monoclinic Mg3Cd4HgSe8 (Pm), (010)-plane biaxial strain: +2% | revPBE+D3 | theoretical bandgap energy 1.04 eV
cubic ordered InAs0.75P0.25 (P-43m) | PBE0 | theoretical bandgap energy 0.00 eV
orthorhombic tantalum pentoxide (Cmmm) | HSE06@PBE | theoretical bandgap energy 3.94 eV; vs lab value: Ta2O5 (phase not stated): band gap 4.0 eV
Bi3SbTe6, two-dimensional crystal | GGA-PBE | theoretical bandgap energy 0.80 eV
triclinic LiBiV4O12 (P-1), under an applied pressure of 5 GPa | PBE0 | theoretical bandgap energy 3.17 eV
monoclinic Bi4PO4Br (C2/m) | PW91 | theoretical bandgap energy 0.45 eV
trigonal HfSi3C4 (P3m1) | GGA-PBEsol | theoretical bandgap energy 0.81 eV
orthorhombic manganese(II,III) oxide (Fdd2), -2.4% strain along [001], no Poisson relaxation | GGA-PBEsol | theoretical bandgap energy 0.67 eV
hexagonal lithium phosphide | GW (G0W0 from PBE) | theoretical bandgap energy 1.51 eV
orthorhombic Zr3N2O3 (Cmc21), (001)-plane biaxial strain: +2.25% | rSCAN | theoretical bandgap energy 3.12 eV
Bi3AsSe3Te3, sheet | HSE | theoretical bandgap energy 1.13 eV
orthorhombic BC2N (Pmm2), ε_[010] = +4.5%, uniaxial | HSE06@PBE | theoretical bandgap energy 2.49 eV; vs lab value: unstrained BC2N (phase not stated): band gap 2.0 eV
trigonal Fe3Co2Ni (P-3m1) | optB86b-vdW | theoretical bandgap energy 0.00 eV
spinel ZnCr2Se4, ε_[111] = -2.4%, uniaxial | GGA-PBE | theoretical bandgap energy 0.00 eV; vs lab value: unstrained ZnCr2Se4 (spinel, Fd-3m): optical gap 1.28 eV (absorption edge)
Sr2GeMnO6 (P-3m1), on the lattice of Sr2PbMnO6 | GGA-PBEsol | theoretical bandgap energy 0.80 eV
chromium(III) oxychloride, two-dimensional crystal | HSE | theoretical bandgap energy 3.43 eV